Relaxed structures from a DFT study of F2 adsorbed on hydroxylated bixbyite In2O3(111), with 3.4 bridging OH per nm²

They can include metastable forms and reference structures, such as a clean host or a free molecule. Learned potentials proposed many of the starting structures, and made any amorphous part.

A slab (F2H12In48O78), relaxed in r2SCAN+rVV10 with the first 49 atoms held:
140
Lattice="14.3236 0 0 -7.1618 12.4046 0 0 0 28" pbc="T T F"
H 4.276 0.312 5.001
H 11.913 3.546 5
H 5.291 8.563 5
H 0.086 6.326 5.257
H -1.729 9.163 5.256
H 1.632 9.319 5.257
O 4.125 0.157 5.938
O 12.12 3.493 5.937
O 5.232 8.755 5.94
O -0.043 6.332 6.211
O 1.694 9.202 6.211
O -1.659 9.272 6.21
O 3.449 5.996 6.622
O -3.696 6.417 6.621
O 0.241 12.394 6.621
O 8.838 3.029 6.812
O 5.363 3.233 6.812
O 7.277 6.14 6.812
O 10.528 0.131 6.859
O 2.008 3.218 6.858
O 8.942 9.053 6.859
In -1.904 5.331 7.169
In 3.492 8.091 7.17
In -1.595 11.385 7.169
In 3.666 1.933 7.328
In 7.031 1.986 7.265
In 10.812 2.209 7.328
In 9.084 5.096 7.264
In 5.364 5.319 7.264
In 7 8.26 7.328
In -0.003 8.269 7.389
In 1.7 5.216 7.525
In -3.497 8.32 7.525
In 1.79 11.269 7.525
In 0.347 2.245 7.673
In -5.394 10.978 7.673
In 5.04 11.583 7.672
O 1.87 0.644 7.817
O 12.826 1.298 7.816
O 6.782 10.46 7.818
O -0.257 4.351 8.133
O 3.517 10.007 8.134
O -3.268 10.448 8.133
O 5.279 0.783 8.196
O 11.002 4.181 8.196
O 5.197 7.437 8.195
O -1.653 7.294 8.305
O 1.667 7.327 8.305
O -0.021 10.185 8.306
O 7.314 2.246 9.328
O 5.452 4.943 9.325
O 8.726 5.213 9.331
O 10.553 1.845 9.525
O 3.477 2.347 9.522
O 7.448 8.218 9.519
O 1.942 4.884 9.69
O -3.905 8.274 9.688
O 1.956 11.645 9.691
O 0.288 2.024 9.848
O -5.561 11.142 9.847
O 5.261 11.644 9.843
In 2.058 0.875 10.168
In 5.417 1.285 10.205
In 12.534 1.34 10.154
In 10.502 4.058 10.213
In 5.567 7.072 10.204
In 6.888 10.183 10.169
In 0.001 4.14 10.306
In -3.58 10.332 10.314
In 3.572 10.337 10.311
In 7.162 4.134 10.367
In 1.8 6.934 10.448
In 8.76 1.197 10.466
In 3.821 4.218 10.462
In 8.898 6.99 10.462
In -2.059 7.389 10.456
In 0.258 10.485 10.463
O -0.285 6.249 10.767
O 1.891 9.031 10.775
O -1.611 9.52 10.788
O 5.193 9.038 10.945
O -3.266 12.39 10.942
O -1.933 3.384 10.957
O 6.874 0.048 11.133
O 3.771 6.424 11.127
O 10.843 5.936 11.162
O 5.594 3.045 11.375
O 8.889 3.321 11.37
O 6.993 6.03 11.373
O 12.658 0.91 12.295
O 1.647 0.99 12.313
O 7.182 10.482 12.311
O 8.988 7.522 12.45
O 9.13 0.843 12.469
O 0.251 3.953 12.496
O 3.317 4.08 12.462
O -3.886 10.212 12.477
O 3.611 10.664 12.486
O 1.514 6.992 12.791
O -1.834 7.591 12.807
O 0.355 10.195 12.807
In -0.303 6.049 12.937
In 2.108 9.105 12.961
In -1.792 9.667 12.981
In -1.659 2.965 13.091
In 5.361 9.411 13.109
In -3.666 12.345 13.105
In -7.153 12.389 13.214
In 7.324 0.001 13.329
In 3.508 6.06 13.327
In 8.971 2.965 13.446
In 7.277 6.299 13.45
In -3.707 6.43 13.352
In 10.827 0.162 13.471
In 1.901 2.933 13.469
In 5.242 3.167 13.451
In 8.747 9.317 13.486
O -1.99 5.011 13.717
O 8.968 5.068 13.85
O 3.782 8.148 13.774
O -1.786 11.607 13.773
O 7.061 2.126 13.881
O 5.468 5.238 13.882
O 3.683 1.84 14.032
O 10.907 2.263 14.02
O 6.903 8.306 14.047
O 0.023 1.938 14.398
O -5.495 11.421 14.405
O 5.463 11.468 14.404
O -4.053 8.224 14.614
O 2.149 4.792 14.675
O 1.927 11.883 14.691
H -0.135 1.958 15.349
F -2.463 5.859 15.308
H 5.523 11.338 15.357
H -5.416 11.522 15.36
H -3.885 8.008 15.546
H 2.235 4.807 15.632
H 1.863 12.006 15.642
F -2.976 6.778 16.665

A slab (F2H12In48O78), relaxed in r2SCAN+rVV10 with the first 49 atoms held:
140
Lattice="14.3236 0 0 -7.1618 12.4046 0 0 0 28" pbc="T T F"
H 4.276 0.312 5.001
H 11.913 3.546 5
H 5.291 8.563 5
H 0.086 6.326 5.257
H -1.729 9.163 5.256
H 1.632 9.319 5.257
O 4.125 0.157 5.938
O 12.12 3.493 5.937
O 5.232 8.755 5.94
O -0.043 6.332 6.211
O 1.694 9.202 6.211
O -1.659 9.272 6.21
O 3.449 5.996 6.622
O -3.696 6.417 6.621
O 0.241 12.394 6.621
O 8.838 3.029 6.812
O 5.363 3.233 6.812
O 7.277 6.14 6.812
O 10.528 0.131 6.859
O 2.008 3.218 6.858
O 8.942 9.053 6.859
In -1.904 5.331 7.169
In 3.492 8.091 7.17
In -1.595 11.385 7.169
In 3.666 1.933 7.328
In 7.031 1.986 7.265
In 10.812 2.209 7.328
In 9.084 5.096 7.264
In 5.364 5.319 7.264
In 7 8.26 7.328
In -0.003 8.269 7.389
In 1.7 5.216 7.525
In -3.497 8.32 7.525
In 1.79 11.269 7.525
In 0.347 2.245 7.673
In -5.394 10.978 7.673
In 5.04 11.583 7.672
O 1.87 0.644 7.817
O 12.826 1.298 7.816
O 6.782 10.46 7.818
O -0.257 4.351 8.133
O 3.517 10.007 8.134
O -3.268 10.448 8.133
O 5.279 0.783 8.196
O 11.002 4.181 8.196
O 5.197 7.437 8.195
O -1.653 7.294 8.305
O 1.667 7.327 8.305
O -0.021 10.185 8.306
O 5.486 4.958 9.332
O 7.338 2.26 9.35
O 8.725 5.185 9.366
O 10.525 1.865 9.547
O 3.474 2.344 9.507
O 7.459 8.2 9.535
O 1.948 4.882 9.68
O -3.91 8.271 9.693
O 1.962 11.638 9.68
O 0.291 2.023 9.837
O -5.56 11.139 9.837
O 5.255 11.639 9.833
In 2.058 0.875 10.158
In 5.422 1.279 10.209
In 12.531 1.342 10.158
In 10.475 4.037 10.247
In 5.561 7.066 10.193
In 6.888 10.183 10.155
In 0.003 4.136 10.294
In -3.577 10.338 10.295
In 3.573 10.331 10.302
In 7.178 4.121 10.443
In 3.825 4.219 10.443
In 1.794 6.926 10.444
In -2.03 7.398 10.43
In 0.266 10.473 10.45
In 8.748 1.177 10.475
In 8.912 6.98 10.494
O -0.277 6.242 10.766
O 1.895 9.021 10.77
O -1.612 9.527 10.762
O -1.932 3.396 10.917
O 5.201 9.034 10.939
O -3.264 12.39 10.941
O 6.865 0.015 11.112
O 10.852 5.959 11.148
O 3.767 6.413 11.124
O 5.544 3.069 11.332
O 6.983 6.055 11.408
O 8.892 3.404 11.589
O 12.684 0.897 12.256
O 1.654 0.975 12.29
O 7.2 10.474 12.29
O 9.141 0.751 12.433
O -3.9 10.188 12.437
O 0.264 3.931 12.469
O 3.297 4.063 12.455
O 9.004 7.44 12.542
O 3.607 10.642 12.473
O 1.504 6.983 12.79
O -1.76 7.637 12.768
O 0.352 10.162 12.796
In -0.297 6 12.952
In 2.114 9.086 12.957
In -1.798 9.685 12.957
In -1.676 3.048 13.062
In 5.346 9.46 13.096
In -3.679 12.343 13.101
In -7.153 12.401 13.184
In 3.453 6.043 13.317
In -3.512 6.51 13.296
In 0.158 12.311 13.339
In 5.169 3.135 13.414
In 7.047 6.442 13.449
In 10.853 0.127 13.478
In 1.871 2.913 13.467
In 8.761 9.329 13.454
In 8.923 2.596 13.624
O 6.886 1.999 13.65
O 3.805 8.127 13.747
O -1.997 5.081 13.754
O -1.822 11.575 13.782
O 10.992 2.217 13.935
O 5.412 5.225 13.901
O 3.625 1.826 14.057
O 8.927 5.594 14.11
O 6.896 8.405 14.092
O 0.033 1.925 14.384
O -5.487 11.41 14.385
O 5.484 11.438 14.383
O -3.904 8.33 14.611
O 2.099 4.797 14.669
O 1.94 11.847 14.692
F 8.867 4.435 15.043
H -0.136 1.937 15.332
H 5.517 11.309 15.337
H -5.405 11.535 15.337
H 9.014 0.162 15.355
F 8.844 1.899 15.573
H 2.234 4.794 15.621
H -3.962 8.187 15.561

A slab (F2H12In48O78), relaxed in r2SCAN+rVV10 with the first 49 atoms held:
140
Lattice="14.3236 0 0 -7.1618 12.4046 0 0 0 28" pbc="T T F"
H 4.276 0.312 5.001
H 11.913 3.546 5
H 5.291 8.563 5
H 0.086 6.326 5.257
H -1.729 9.163 5.256
H 1.632 9.319 5.257
O 4.125 0.157 5.938
O 12.12 3.493 5.937
O 5.232 8.755 5.94
O -0.043 6.332 6.211
O 1.694 9.202 6.211
O -1.659 9.272 6.21
O 3.449 5.996 6.622
O -3.696 6.417 6.621
O 0.241 12.394 6.621
O 8.838 3.029 6.812
O 5.363 3.233 6.812
O 7.277 6.14 6.812
O 10.528 0.131 6.859
O 2.008 3.218 6.858
O 8.942 9.053 6.859
In -1.904 5.331 7.169
In 3.492 8.091 7.17
In -1.595 11.385 7.169
In 3.666 1.933 7.328
In 7.031 1.986 7.265
In 10.812 2.209 7.328
In 9.084 5.096 7.264
In 5.364 5.319 7.264
In 7 8.26 7.328
In -0.003 8.269 7.389
In 1.7 5.216 7.525
In -3.497 8.32 7.525
In 1.79 11.269 7.525
In 0.347 2.245 7.673
In -5.394 10.978 7.673
In 5.04 11.583 7.672
O 1.87 0.644 7.817
O 12.826 1.298 7.816
O 6.782 10.46 7.818
O -0.257 4.351 8.133
O 3.517 10.007 8.134
O -3.268 10.448 8.133
O 5.279 0.783 8.196
O 11.002 4.181 8.196
O 5.197 7.437 8.195
O -1.653 7.294 8.305
O 1.667 7.327 8.305
O -0.021 10.185 8.306
O 7.313 2.252 9.313
O 5.453 4.935 9.31
O 8.691 5.194 9.308
O 10.556 1.844 9.519
O 3.479 2.331 9.518
O 7.448 8.214 9.517
O 1.934 4.886 9.689
O -3.919 8.276 9.678
O 1.963 11.643 9.685
O 0.298 2.035 9.854
O -5.545 11.126 9.851
O 5.251 11.65 9.851
In 2.049 0.859 10.179
In 5.415 1.28 10.206
In 12.55 1.345 10.187
In 10.487 4.019 10.196
In 5.569 7.077 10.203
In 6.889 10.196 10.165
In -3.544 10.315 10.343
In 8.755 1.196 10.434
In 7.149 4.131 10.357
In 0 4.172 10.354
In 3.814 4.211 10.43
In 8.894 6.973 10.44
In -2.083 7.375 10.433
In 3.553 10.321 10.36
In 1.794 6.936 10.482
In 0.28 10.487 10.472
O -0.295 6.279 10.817
O 1.898 9.014 10.838
O -1.578 9.529 10.794
O -1.936 3.396 10.943
O 5.206 9.045 10.923
O -3.257 12.38 10.942
O 6.902 0.1 11.128
O 10.758 5.892 11.093
O 3.795 6.359 11.094
O 5.59 3.045 11.355
O 8.867 3.322 11.367
O 6.991 6.026 11.365
O 1.662 0.959 12.32
O 12.664 0.958 12.327
O 7.19 10.487 12.313
O 9.183 0.903 12.429
O 3.334 4.016 12.439
O 0.269 3.98 12.525
O 8.978 7.484 12.452
O -3.849 10.188 12.514
O 3.613 10.651 12.529
O -2.107 7.588 12.585
O 1.592 6.903 12.737
O 0.431 10.327 12.679
In -1.656 3.109 13.107
In -0.373 6.248 13.061
In 5.366 9.437 13.089
In -1.622 9.57 13.056
In -3.637 12.289 13.107
In 0.004 0.001 13.231
In 2.043 9.027 13.186
In 7.373 0.011 13.35
In 3.526 5.988 13.315
In 10.613 6.328 13.313
In 8.971 2.956 13.448
In 5.248 3.134 13.432
In 7.263 6.281 13.44
In 10.846 0.176 13.493
In 1.879 2.912 13.465
In 8.78 9.308 13.466
O 3.911 8.027 13.625
O 7.064 2.121 13.848
O -1.998 5.115 13.774
O -1.736 11.562 13.76
O 8.94 5.046 13.874
O 5.492 5.185 13.875
O 3.701 1.804 13.995
O 10.913 2.316 13.991
O 6.929 8.3 14.014
F -0.282 8.175 14.227
O 0.055 1.936 14.423
O -5.491 11.394 14.415
O 5.479 11.476 14.414
O 2.283 4.713 14.699
O -4.135 8.092 14.68
O 1.917 12.195 14.738
F 2.103 9.678 15.116
H 1.946 11.26 15.066
H -0.069 1.946 15.378
H 5.499 11.339 15.368
H -5.42 11.495 15.37
H -4.157 8.006 15.637
H 2.371 4.75 15.654

A slab (F2H12In48O78), relaxed in r2SCAN+rVV10 with the first 49 atoms held:
140
Lattice="14.3236 0 0 -7.1618 12.4046 0 0 0 28" pbc="T T F"
H 4.276 0.312 5.001
H 11.913 3.546 5
H 5.291 8.563 5
H 0.086 6.326 5.257
H -1.729 9.163 5.256
H 1.632 9.319 5.257
O 4.125 0.157 5.938
O 12.12 3.493 5.937
O 5.232 8.755 5.94
O -0.043 6.332 6.211
O 1.694 9.202 6.211
O -1.659 9.272 6.21
O 3.449 5.996 6.622
O -3.696 6.417 6.621
O 0.241 12.394 6.621
O 8.838 3.029 6.812
O 5.363 3.233 6.812
O 7.277 6.14 6.812
O 10.528 0.131 6.859
O 2.008 3.218 6.858
O 8.942 9.053 6.859
In -1.904 5.331 7.169
In 3.492 8.091 7.17
In -1.595 11.385 7.169
In 3.666 1.933 7.328
In 7.031 1.986 7.265
In 10.812 2.209 7.328
In 9.084 5.096 7.264
In 5.364 5.319 7.264
In 7 8.26 7.328
In -0.003 8.269 7.389
In 1.7 5.216 7.525
In -3.497 8.32 7.525
In 1.79 11.269 7.525
In 0.347 2.245 7.673
In -5.394 10.978 7.673
In 5.04 11.583 7.672
O 1.87 0.644 7.817
O 12.826 1.298 7.816
O 6.782 10.46 7.818
O -0.257 4.351 8.133
O 3.517 10.007 8.134
O -3.268 10.448 8.133
O 5.279 0.783 8.196
O 11.002 4.181 8.196
O 5.197 7.437 8.195
O -1.653 7.294 8.305
O 1.667 7.327 8.305
O -0.021 10.185 8.306
O 7.301 2.281 9.333
O 5.481 4.953 9.334
O 8.756 5.257 9.349
O 10.517 1.849 9.511
O 3.475 2.357 9.542
O 7.481 8.226 9.544
O 1.954 4.884 9.693
O -3.882 8.255 9.7
O 1.932 11.638 9.69
O 0.277 1.999 9.83
O -5.555 11.126 9.842
O 5.229 11.649 9.835
In 6.861 10.208 10.124
In 2.048 0.867 10.16
In 5.404 1.31 10.206
In 12.507 1.341 10.153
In 10.486 4.054 10.199
In 5.62 7.092 10.189
In -0.012 4.131 10.277
In -3.565 10.322 10.311
In 3.531 10.322 10.339
In 8.731 1.191 10.449
In 7.169 4.165 10.378
In -1.978 7.347 10.413
In 3.818 4.231 10.495
In 1.791 6.943 10.471
In 8.939 7.017 10.536
In 0.242 10.473 10.502
O -0.259 6.202 10.831
O 1.87 9.023 10.821
O 12.356 3.385 10.914
O 5.197 9.055 10.918
O -1.647 9.443 10.853
O -3.269 12.384 10.934
O 3.824 6.411 11.047
O 6.848 0.074 11.117
O -3.416 5.96 11.179
O 5.556 3.089 11.385
O 8.88 3.386 11.394
O 7.065 6.088 11.407
O 12.6 0.929 12.286
O 1.646 0.968 12.306
O 7.153 10.541 12.258
O 9.104 0.9 12.447
O 0.266 3.767 12.363
O -3.898 10.225 12.477
O 3.564 10.67 12.5
O 3.306 4.17 12.585
O 9.155 7.487 12.614
O 0.277 10.256 12.721
O 1.641 6.943 12.753
F -1.294 7.604 12.812
In -1.718 3.012 13.063
In -0.008 5.772 13.122
In 2.045 9.097 13.125
In 5.348 9.472 13.078
In -1.798 9.702 13.051
In -3.683 12.375 13.098
In 14.277 0.035 13.2
In 3.675 6.175 13.194
In 7.31 0.004 13.345
In 10.711 6.171 13.325
In 8.679 9.405 13.343
In 10.759 0.163 13.494
In 1.859 2.9 13.463
In 8.94 2.926 13.456
In 5.231 3.187 13.472
In 7.337 6.32 13.493
O -1.888 5.052 13.73
O 3.895 8.15 13.71
O -1.838 11.655 13.818
O 7.02 2.14 13.875
O 8.994 5.035 13.935
O 5.535 5.259 13.885
O 3.647 1.875 14.041
O 10.88 2.282 14.027
O 6.949 8.353 13.986
O -0.031 1.916 14.394
O -2.967 8.133 14.369
O -5.545 11.442 14.384
O 5.444 11.466 14.387
O 1.391 4.743 14.613
O 1.847 12.063 14.724
O -4.185 8.626 15.036
F 1.573 9.408 15.085
H 1.793 11.156 15.093
H -0.2 1.91 15.341
H 5.487 11.312 15.338
H -5.521 11.536 15.341
H 1.211 4.765 15.557
H -3.811 9.098 15.791

A slab (H12In48O78), relaxed in r2SCAN+rVV10 with the first 49 atoms held:
138
Lattice="14.3236 0 0 -7.1618 12.4046 0 0 0 28" pbc="T T F"
H 4.276 0.312 5.001
H 11.913 3.546 5
H 5.291 8.563 5
H 0.086 6.326 5.257
H -1.729 9.163 5.256
H 1.632 9.319 5.257
O 4.125 0.157 5.938
O 12.12 3.493 5.937
O 5.232 8.755 5.94
O -0.043 6.332 6.211
O 1.694 9.202 6.211
O -1.659 9.272 6.21
O 3.449 5.996 6.622
O -3.696 6.417 6.621
O 0.241 12.394 6.621
O 8.838 3.029 6.812
O 5.363 3.233 6.812
O 7.277 6.14 6.812
O 10.528 0.131 6.859
O 2.008 3.218 6.858
O 8.942 9.053 6.859
In -1.904 5.331 7.169
In 3.492 8.091 7.17
In -1.595 11.385 7.169
In 3.666 1.933 7.328
In 7.031 1.986 7.265
In 10.812 2.209 7.328
In 9.084 5.096 7.264
In 5.364 5.319 7.264
In 7 8.26 7.328
In -0.003 8.269 7.389
In 1.7 5.216 7.525
In -3.497 8.32 7.525
In 1.79 11.269 7.525
In 0.347 2.245 7.673
In -5.394 10.978 7.673
In 5.04 11.583 7.672
O 1.87 0.644 7.817
O 12.826 1.298 7.816
O 6.782 10.46 7.818
O -0.257 4.351 8.133
O 3.517 10.007 8.134
O -3.268 10.448 8.133
O 5.279 0.783 8.196
O 11.002 4.181 8.196
O 5.197 7.437 8.195
O -1.653 7.294 8.305
O 1.667 7.327 8.305
O -0.021 10.185 8.306
O 7.291 2.259 9.357
O 5.453 4.962 9.362
O 8.741 5.241 9.36
O 10.522 1.844 9.53
O 3.479 2.36 9.564
O 7.471 8.22 9.559
O 1.931 4.906 9.728
O -3.885 8.258 9.716
O 1.932 11.638 9.698
O 0.282 2.011 9.842
O 5.24 11.651 9.841
O -5.545 11.121 9.854
In 12.525 1.346 10.141
In 6.865 10.206 10.115
In 2.052 0.863 10.154
In 5.406 1.302 10.211
In 10.471 4.024 10.188
In 5.606 7.088 10.194
In -0.025 4.143 10.287
In -3.559 10.318 10.313
In 3.556 10.337 10.305
In 7.155 4.158 10.388
In -2.016 7.311 10.365
In 8.738 1.185 10.464
In 3.802 4.23 10.528
In 1.777 6.95 10.465
In 8.92 7.011 10.54
In 0.241 10.469 10.463
O 1.862 9.039 10.823
O 12.358 3.395 10.931
O 5.187 9.049 10.949
O -1.594 9.366 10.94
O -3.253 12.369 10.947
O -0.288 6.258 10.981
O 3.797 6.452 11.104
O 6.841 0.018 11.156
O 10.885 5.934 11.161
O 5.558 3.078 11.421
O 8.872 3.364 11.413
O 7.061 6.088 11.431
O 12.615 0.929 12.291
O 1.665 0.959 12.32
O 7.153 10.542 12.254
O 0.292 3.743 12.378
O 9.099 0.864 12.479
O -3.877 10.222 12.501
O 3.583 10.698 12.48
O 3.299 4.199 12.622
O 9.18 7.477 12.657
O 1.62 7.002 12.856
O 0.329 10.205 12.904
In 2.111 9.144 13.005
In -1.777 9.782 13.047
In -1.7 3.007 13.067
In 5.359 9.483 13.093
In -3.674 12.386 13.109
In 14.298 0.032 13.204
In 0.068 5.698 13.184
In 3.679 6.211 13.243
In 10.68 6.07 13.278
In 8.671 9.41 13.302
In 7.309 0.031 13.36
In 10.819 0.191 13.468
In 1.887 2.875 13.481
In 8.938 2.919 13.472
In 5.237 3.202 13.504
In 7.331 6.318 13.514
O -1.849 5.08 13.733
O 3.83 8.235 13.831
O -1.813 11.698 13.841
O 7.03 2.135 13.939
O 5.517 5.288 13.934
O 10.891 2.293 14.043
O 8.977 5.015 13.976
O -2.477 7.962 14.046
O 6.954 8.361 14.003
O 3.667 1.875 14.072
O -0.022 1.903 14.417
O -5.534 11.388 14.398
O 5.46 11.462 14.398
O 1.421 4.707 14.683
O 1.933 11.925 14.718
O -3.507 8.552 14.941
H 5.529 11.308 15.347
H -0.191 1.866 15.364
H -5.491 11.444 15.359
H 1.139 4.648 15.601
H 1.887 12.088 15.665
H -3.123 8.348 15.803
